Simulation summary

Within PBE, SrMgH₄ [Cmc2₁] (under 6 GPa) is found to have a volume of 11.0 Å³ per atom.